First-principles data

Within HSE06, a (010) slab of MgBeCd2Te4 (magnesium beryllium cadmium telluride) [Cm, no. 8] (thickness t = 11.0 Å) is found to have a mean distance to the nearest neighbour of 2.606 Å, a distance between the film's outermost nuclei of 9.627 Å and a shortest distance between two atoms of 2.381 Å.
The (11-20) surface of BaPtZn [P63/mmc] (4.4 Å film) was studied in r2SCAN, where its mean distance to the nearest neighbour equals 2.700 Å, its distance between the film's outermost nuclei equals 3.081 Å and its shortest distance between two atoms equals 2.461 Å.
The (10-10) surface of Ni2Zn2Ge [P-3m1] (3.4 Å film) was studied in r2SCAN, where its mean distance to the nearest neighbour equals 2.343 Å, its distance between the film's outermost nuclei equals 2.344 Å and its shortest distance between two atoms equals 2.309 Å.
Within PBEsol, a (11-20) film of BaAgSi (about 11 Å thick (on the ordered crystal's own axes), with Zn for the outermost Ag) is found to have a mean distance to the nearest neighbour of 2.726 Å, a height between the outermost atoms of 8.753 Å and a distance from a replaced site to the nearest atom of the rest of the film of 2.341 Å.
a (10-10)-oriented Ge2 K2 O7 Pb2 surface [P-3, no. 147] (thickness t = 15.0 Å) was studied in HSE06, where its mean distance to the nearest neighbour equals 1.963 Å, its distance between the film's outermost nuclei equals 13.21 Å and its shortest distance between two atoms equals 1.685 Å.
A (100) slab of Mg-Sc-Zn compound Mg2ScZn [I4/mmm, no. 139] (thickness t = 6.8 Å) was studied in r2SCAN, where its mean distance to the nearest neighbour equals 2.859 Å, its distance between the film's outermost nuclei equals 4.681 Å and its shortest distance between two atoms equals 2.734 Å.
Within r2SCAN+D3(BJ), a two-dimensional (2D) nanosheet of Zn2In2S5 (zinc indium sulfide) [R3m, no. 160] (1-layer-thick film) is found to have a mean distance to the nearest neighbour of 2.380 Å, a height between the outermost atoms of 12.60 Å and a lattice constant a of 3.851 Å.
Within r2SCAN, a (11-20) slab of KTiS2 (potassium titanium sulfide) [R3m, no. 160] (thickness t = 3.5 Å) is found to have a mean distance to the nearest neighbour of 2.592 Å, a distance between the film's outermost nuclei of 2.505 Å and a shortest distance between two atoms of 2.348 Å.